Computed values

Q: What does LDA give for MnRu2Nb (Fm-3m)?
A: The computed bandgap is 0.00 eV.

Q: What does PBE+SOC give for ordered Hf0.4Ti0.6N (R-3m) (+2% biaxial strain parallel to (0001))?
A: The computed bandgap is 0.00 eV.

Task: estimate the HSE06 result for TaBSi2 (P3m1).
Answer: computed bandgap 0.00 eV

Task: estimate the r2SCAN result for rutile TiO2 (P4_2/mnm) (-3% biaxial strain parallel to (001)).
Answer: computed bandgap 2.27 eV
In experiments on unstrained TiO2 (rutile, P42/mnm), the band gap is 3.05 eV (crystalline).